First-principles data

Crystal  Symmetry  System  Method  Remark  Result
reaction Ru(dmpd)2* → Ru(CH3C(CH)CHC(CH2)CH3)(dmpd)* + H* on Ru(0001) precovered with 3.8 NH per nm²  -  1.59 nm² cell, dmpd: 2,4-dimethylpentadienyl  harmonic transition-state theory on rev-vdW-DF2  this method missed its lab check on clean surfaces' barriers; the barrier may be too low, as DFT didn't follow the whole path; may be too fast, as any rise to the separated fragments isn't counted  decadic logarithm of the forward rate coefficient in s⁻¹ at 200 °C 12.1; decadic logarithm of the forward rate coefficient in s⁻¹ at 300 °C 12.3; decadic logarithm of the forward rate coefficient in s⁻¹ at 400 °C 12.4
gaseous TaCl5(thf)  -  name: pentachloro(tetrahydrofuran)tantalum  r2SCAN-D4//ωB97X-D3(BJ)  not checked against measurements  VIE 9.63 eV; adiabatic ionization energy 9.25 eV; electron affinity (vertical) 1.69 eV; adiabatic EA 1.97 eV; vertical photodetachment energy of the anion 2.19 eV
gas-phase electron–GaClI2 collision process yielding the GaI2⁺ fragment ion, a neutral Cl atom and 2 free electrons  -  -  B2GP-PLYP-D3(BJ)//ωB97X-D3(BJ)  not checked against measurements  thermochemical threshold at 0 K 11.26 eV
dissociative electron capture by gaseous GeH2Br2 to give GeHBr2 + H⁻  -  -  ωB97M-V//ωB97X-D3(BJ)  not checked against measurements  thermochemical threshold at 0 K 2.54 eV
rutile SnO2  P42/mnm  interstitial Al, in the growth that favours it most, with chemical potentials relative to the elements of -4.06 eV for Al  r2SCAN with HSE06 band edges + a hydrogenic model with r2SCAN's band mass  a lower state may be missing; not checked against measurements  formation energy in the +2 charge state with the Fermi level at the valence band maximum -2.73 eV; formation energy in the +1 charge state with the Fermi level at the valence band maximum 0.03 eV; formation energy in the 0 charge state with the Fermi level at the valence band maximum 2.85 eV
Al  Fm-3m  Fe on Al's site  r2SCAN + defect scattering theory  it's magnetic in only some functionals  specific residual resistivity (dilute limit) 4.67 μΩ cm per at.%
amorphous HfO2 with 6.7 OH per 100 Å² of surface  -  reaction O-H* + Hf(NMe2)4 → O-Hf(NMe2)3* + HNMe2 (Hf(NMe2)4 = tetrakis(dimethylamido)hafnium) at a full inhibitor layer of iodoethane (bound by EtI → C2H5* + I*; 1.7 per nm²), surface cell area 1.19 nm², p = 10 Pa  transition-state theory on HSE06-D3(BJ)//r2SCAN+rVV10  not checked against measurements; one patch of a glass that a learned potential made; other bonds change too; with estimated vibrations  log kb (base 10, backward reaction, s⁻¹) at 250 °C 9.1; Arrhenius desorption energy E_des of the gaseous product, T = 250 °C 0.80 eV; lg(k_des/s⁻¹) for gaseous product desorption, T = 250 °C 11.6; lg of the reactive collision probability at the surface at 250 °C 0.0
Ir2BaP2  #139  r2SCAN-relaxed structure  HSE06  -  specific Sharvin conductance, (001) plane 0.467 ×10¹⁵ S/m²; specific Sharvin conductance, (100) plane 0.491 ×10¹⁵ S/m²; specific Sharvin conductance, (110) plane 0.483 ×10¹⁵ S/m²; specific Sharvin conductance, (101) plane 0.494 ×10¹⁵ S/m²; specific Sharvin conductance, (111) plane 0.487 ×10¹⁵ S/m²
Ir  #225  free-standing 1.16 nm thick (100) film, 6 atomic planes, ordered array of 6.7 Cl adatoms per nm² on the upper surface  r2SCAN  this method missed its lab check on elements' work functions  work function Φ averaged over both faces 5.57 eV
β-Si3N4(0001) with NH2 and NH coverages of 6.0 and 6.0 nm⁻²  -  band of the antisymmetric Si-N stretch of NH bonded to two Si (one mode per cell) at the reacting site before the step N-H* + Hf(NMe2)4 → N-Hf(NMe2)3* + HNMe2, supercell cross-section 1.5 nm²  r2SCAN+rVV10  such values missed their lab check in r2SCAN+rVV10; less sure, as it couples to atoms that were held  wave number (harmonic) 949 1/cm
amorphous TiO2 with 4.1 OH per 100 Å² of surface  -  reaction O-H* + Hf(NO3)4 → O-Hf(NO3)3* + HNO3, surface cell area 1.46 nm², p = 10 Pa  transition-state theory on rev-vdW-DF2//r2SCAN+rVV10  not checked against measurements; one patch of a glass that a learned potential made  Arrhenius desorption energy E_des of the gaseous product, T = 250 °C 0.68 eV; lg(k_des/s⁻¹) for gaseous product desorption, T = 250 °C 11.7
polar orthorhombic (Pca21) ZrO2 with Ce on 6.25% of the cation sites  -  film orientation (001), biaxial strain +2%, alloy model: one Zr30Ce2O64 SQS, domain state: single, tensor axes: 1 = long axis, 3 = P direction from the fluorite reference  LDA  not checked against measurements  elastic tensor component C44 81 GPa; elastic tensor component C55 75 GPa; elastic tensor component C66 104 GPa
solid Mg(C2H12B2N)2(thf) (C2H12B2N has SMILES [BH3-][N+]([BH3-])(C)C)  -  molecular crystal, space group Cc, 2 formula units per primitive cell  rev-vdW-DF2  -  calculated density 0.976 g/cm3; unique-axis length 16.711 Å
gaseous LuI2  -  name: lutetium diiodide  ωB97M-V//ωB97X-D3(BJ)  -  ΔE_relax (cation, neutral geometry → cation geometry) -0.08 eV; negative-ion energy change on relaxing from the neutral's geometry -0.27 eV
an isolated pair of neutral C and Cr atoms  -  lowest electronic state found, spin-unrestricted  scalar-relativistic Hartree-Fock  unlike r2SCAN's  number of excess majority-spin electrons at a distance of 0.4 Å 2; number of excess majority-spin electrons at a distance of 0.45 Å 2; number of excess majority-spin electrons at a distance of 0.9 Å 4; number of excess majority-spin electrons at a distance of 1.3 Å 4; number of excess majority-spin electrons at a distance of 1.4 Å 4
isolated system of one neutral niobium atom and one neutral tellurium atom  -  lowest state found, head-on (180° c.m. scattering), c.m. energies  scalar-relativistic PBE0  not checked against measurements  minimum approach distance at an energy of 1000 eV 0.705 Å; minimum approach distance at an energy of 3000 eV 0.503 Å
SnCl4 on Si(100)-(2×1) with each dimer atom capped by a single H  -  coverage 0.85 per nm², reacted: split into SnCl3 (on Si) and Cl (on Si), 1 Sn-Cl bond opened  RPBE-D3//r2SCAN+rVV10  not checked against measurements; other products may be lower  reactive adsorption energy from the gas (negative if exothermic) -1.11 eV
aqueous Si–C hydrolysis by H2O in SiC or SiCO modeled as a Si(OH)3-C(SiH3)3 cluster  -  3 additional explicit water molecules, pure water, direct pathway without an adduct  LC-ωPBE-D3(BJ)/SMD//B3LYP-D4  this method missed its lab check  Gibbs energy of activation at 25 °C taken as the largest increase from the reactants or any preceding minimum 135.2 kJ mol⁻¹; base-10 logarithm of the per-bond Eyring rate (s⁻¹) in neat water at 25 °C -10.9
La2Ni2In  P4/mbm  r2SCAN structure  HSE06  -  specific Sharvin conductance, (001) plane 0.471 ×10¹⁵ S/m²; specific Sharvin conductance, (100) plane 0.403 ×10¹⁵ S/m²; specific Sharvin conductance, (110) plane 0.420 ×10¹⁵ S/m²; specific Sharvin conductance, (101) plane 0.474 ×10¹⁵ S/m²; specific Sharvin conductance, (111) plane 0.476 ×10¹⁵ S/m²
gas-phase reaction SnH → Sn + H  -  -  ωB97M-V//PBE0-D3(BJ)  spin-orbit coupling is treated only roughly  BDE_298 237.0 kJ mol⁻¹; Gibbs free energy change of the reaction at 298 K and 1 bar 216 kJ mol⁻¹; Gibbs free energy change of the reaction at 500 K and 1 bar 201 kJ mol⁻¹; Gibbs free energy change of the reaction at 700 K and 1 bar 185 kJ mol⁻¹
amorphous SiO2 with 4.1 OH per nm²  -  C atom (in a molecule with no bond to the surface; bonded to H and 2 C; one of 4 alike) of intact adsorbed benzotriazole, coverage 0.69 per nm²  r2SCAN+rVV10  one small patch, and a learned potential made the glass; the surface is metastable, as it has a lower form  bonded C–H distance 1.08 Å; min. C-C bond distance 1.38 Å; largest bonded C–C distance 1.41 Å; Δz above the uppermost heavy atom of the adsorbate-free surface -1.4 Å
amorphous ternary oxide containing indium and zinc in a mole ratio of 1 to 5  -  In atom (bonded to 6 O; 3.82 Å from the defect) at an O vacancy (charge 0; the missing O was bonded to 3 In; nearest metals In at 1.8 Å, In at 1.9 Å, In at 2.3 Å, Zn at 3.1 Å and Zn at 3.2 Å)  LAK on r2SCAN geometries  such values missed their lab check, which had only other elements; a learned potential made the glass  ¹¹⁵In quadrupolar coupling constant C_Q -167 MHz
ZnTe  -  carbon substitutional on zinc  r2SCAN+rVV10 with HSE06 band edges  spin-orbit coupling matters here, and is left out; an unsure finite-size correction  (−2/−3) level relative to the valence band maximum 1.70 eV; (−2/−3) level's depth below the conduction band minimum 0.63 eV
amorphous InGaZnO4 of low density (5.53 g/cm³)  -  In atom (neighbours O at 2.08, 2.12, 2.16, 2.17, 2.27 and 2.58 Å; nearest metal Ga at 2.99 Å; 4.58 Å from the defect) at an O vacancy holding one H (charge 0; as H on metal; the missing O was bonded to 1 In, 1 Ga and 1 Zn; nearest metals Zn at 1.8 Å, In at 2.4 Å, Ga at 2.8 Å, In at 3.2 Å and Zn at 3.4 Å)  LAK on r2SCAN geometries  not checked against measurements; a learned potential made the glass; it may ionize in a larger cell; the isotropic part lacks core polarization; this form is never the stable one in HSE06  ¹¹⁵In hyperfine tensor average (Axx + Ayy + Azz)/3 63.2 MHz; ¹¹⁵In A-tensor principal value (smallest by absolute value) 62.2 MHz; principal ¹¹⁵In hyperfine coupling constant of intermediate magnitude 62.5 MHz; ¹¹⁵In hyperfine coupling tensor principal component (largest in magnitude) 64.9 MHz
RuCp2 adsorbed on hydroxylated wurtzite ZnO(0001), with 5.6 bridging OH per nm²  -  associative (non-dissociative) adsorption at 0.92 nm⁻²  r2SCAN+rVV10  not checked against measurements; the slab has an unscreened polarization field  adsorbate binding energy Eb (more negative = stronger binding) -0.78 eV
an isolated pair of neutral In and Pb atoms  -  lowest electronic state found, relative to the separate atoms  scalar-relativistic CCSD(T)  not checked against measurements; lacks spin-orbit coupling, which matters here  interaction energy ΔE_int at 2 Å 3.861 eV; interaction energy ΔE_int at 2.2 Å 0.791 eV; interaction energy ΔE_int at 2.4 Å -0.870 eV; interaction energy ΔE_int at 2.6 Å -1.588 eV
m-ZrO2  -  complex formed by an aluminum substitutional on zirconium and a nitrogen substitutional on oxygen, charge +2, on the O site with 3 Zr at 2.05 to 2.16 Å, atom: Al with 4 O at 1.82 to 1.91 Å and 1 N at 1.90 Å, part of the defect  r2SCAN ΔSCF  such values missed their lab check, which had only other elements  Al 2p core-level binding energy shift relative to substitutional Al on the Zr site in charge state -1 -0.02 eV; initial-state contribution to the Al 2p core-level shift relative to substitutional Al on the Zr site in charge state -1 0.00 eV; final-state contribution to the Al 2p core-level shift relative to Al on the Zr site in charge state -1 -0.02 eV
gaseous Ta(OEt)5  -  name: pentaethoxotantalum  r2SCAN-D4//ωB97X-D3(BJ)  not checked against measurements; the ion is at best metastable  adiabatic EA -0.31 eV; vertical photodetachment energy of the anion 0.48 eV
a-InGaZnO (In:Ga:Zn = 3:1:1)  -  O atom (bonded to 1 Ga and 2 Zn; 2.68 Å from the defect) at an O vacancy (charge +2; the missing O was bonded to 1 In and 3 Zn; nearest metals Zn at 2.2 Å, Zn at 2.6 Å, In at 2.7 Å, Zn at 2.7 Å and Zn at 3.3 Å)  r2SCAN  not checked against measurements; a learned potential made the glass; without the cell's charged background, about 0.2 eV higher per unit of positive charge; with the core hole its sign may differ  initial-state O 1s binding energy relative to the average for oxygen in the defect-free film -0.03 eV; change in the atom's initial-state O 1s binding energy on introducing the defect 0.18 eV
the gas-phase reaction Si(CH2tBu)Cl3 → SiCl3 + CH2tBu  -  -  a collision-limit estimate on CCSD(T)//PBE0-D3(BJ)  not checked against measurements  upper-limit estimate of log10(k∞ / s⁻¹) at T = 200 °C -21.4; upper-limit estimate of log10(k∞ / s⁻¹) at T = 300 °C -14.1; upper-limit estimate of log10(k∞ / s⁻¹) at T = 400 °C -9.0
zinc-blende InP  F-43m  interstitial In, charge +1, atom: In with 4 P at 2.69 to 2.70 Å and 6 In at 3.09 to 3.10 Å, part of the defect  r2SCAN  -  net Bader charge on In in the ground state 0.41 e; shift in the QTAIM atomic charge of In from its value in the defect-free crystal -0.41 e
amorphous ternary oxide containing indium and zinc in a mole ratio of 5 to 1  -  In atom (bonded to 6 O; 3.26 Å from the defect) at interstitial H (charge -1; as H on metal; nearest metals In at 2.0 Å, In at 2.0 Å, In at 2.7 Å, In at 3.1 Å and In at 3.2 Å)  r2SCAN  not checked against measurements; a learned potential made the glass; usually not the lowest form at this charge; includes a lasting rearrangement of the glass; without the cell's charged background, about 0.2 eV higher per unit of positive charge; with the core hole its sign may differ  initial-state In 1s binding energy relative to the average for indium in the defect-free film -0.03 eV; change in the atom's initial-state In 1s binding energy on introducing the defect 0.05 eV